| Formula | Case | Theory | Remark | Ge 3d5/2 BE (vs. E_vac of the adsorbate-free surface, one-point calibration to experiment) [eV] | ΔEB(Ge 3d5/2) relative to the substrate line [eV] | Initial-state term of ΔEB(Ge 3d5/2) relative to the substrate line [eV] | Core-hole screening contribution to the Ge 3d5/2 BE shift relative to the substrate signal [eV] |
|---|---|---|---|---|---|---|---|
| H-covered Ge(100)-p(2×1) with all dimers doubly occupied (one H per dimer Ge) | surface Ge atom (bonded to 3 Ge, and to O of the adsorbate; level with the adsorbate-free surface's top heavy atom) beside reacted atomic O (turned into OH (with H from the slab, on Ge)), coverage 0.78 per nm² | r2SCAN ΔSCF on r2SCAN+rVV10 geometries | a 3p hole stands in for the 3d one; other products may be lower | 34.17 | 0.52 | 0.23 | 0.29 |